Calculated properties

compound	space group	case	theory	result
orthorhombic In2Sn3Bi2	Pnnm, #58	-	G₀W₀@r2SCAN	lifetime of electrons at 2 eV by G0W0 8.0 fs; inelastic mean free path of electrons at 2 eV by G0W0 5.9 nm; inelastic mean free path of electrons at 5 eV by G0W0 1.3 nm; lifetime of holes at 2 eV by G0W0 6.8 fs; inelastic mean free path of holes at 2 eV by G0W0 5.1 nm
trigonal Hf2O	P-31m, #162	start: r²SCAN	G₀W₀@r2SCAN	lifetime of electrons at 2 eV by G0W0 8.4 fs; inelastic mean free path of electrons at 2 eV by G0W0 3.3 nm; lifetime of holes at 2 eV by G0W0 3.4 fs; inelastic mean free path of holes at 2 eV by G0W0 1.0 nm; inelastic mean free path of electrons at 5 eV by G0W0 0.5 nm